DFT results

Crystal & Space group & Case & measured & Functional & Remark & Result \\
\hline
BaMgO2 & P4/mmm & - & - & r2SCAN+D3(BJ) & doubtful: it includes the strain energy of another functional's geometry & mixing energy relative to MgO and BaO in the Fm-3m structure 717.2 meV per atom \\
V3O4 & I4/mmm & on the lattice of Ti3O4 & - & HSE06 hybrid DFT & doubtful & calculated band gap 0.00 eV \\
TaRuAl & I4mm & - & - & PET-MAD-S 1.6 (machine-learned potential) & - & VRH shear modulus G 95.64 GPa; polycrystalline Young's modulus (Hill) 243.0 GPa; elastic stiffness constant C11 321.2 GPa; elastic stiffness constant C12 126.7 GPa; elastic stiffness constant C13 113.3 GPa; elastic stiffness constant C33 250.9 GPa \\
Fr2RhF5 & P4/mmm & - & - & r2SCAN meta-GGA & - & atomic volume 23.2 Å3/atom \\
ZnSiO3 (zinc metasilicate) & C2/m & - & - & DFT-LDA & - & calculated band gap 2.90 eV \\
Na2LiAg3C6 & R32 & - & - & r2SCAN+D3(BJ)-ATM+SOC & - & directionally averaged hole effective mass (harmonic mean) 1.523 m_0; mixing energy relative to LiAgC2 and NaAgC2 in the P-6m2 structure 2.175 meV per atom \\
L12 LaPb3 & Pm-3m & - & - & r2SCAN meta-GGA & - & bulk modulus 52 GPa \\
Ta2Ru & I4/mcm & - & - & DFT-LDA & - & atomic volume 16.6 Å3/atom \\
MgS (magnesium sulfide) & P63mc & initial structure: P63mc & - & DFT-LDA & - & calculated smallest direct gap 3.362 eV \\
Ti6N & P-31m & +1.5% biaxial strain in the (0001) plane & - & DFT-LDA & - & calculated band gap 0.00 eV \\
RuAgZnSn & F-43m & - & - & HSEsol & doubtful: differences from other cells or methods may come from unequal k-meshes, smearings or other settings & frequency of the lowest Γ-point optical mode (negative values denote imaginary frequencies) 111.7 cm^-1 \\
ordered Hf0.5Ti0.5O2 & Pmn21 & - & Hf0.5Ti0.5O2 (Pbcn): density = 7.21 g/cm³ & r2SCAN meta-GGA & - & density 6.301 g/cm^3; mean nearest-neighbour distance 1.941 Å; unit-cell parameter a 3.892 Å; b-axis lattice constant 3.918 Å; unit cell dimension c 10.04 Å; O-site bond distance averaged over the first neighbor shell 2.001 Å \\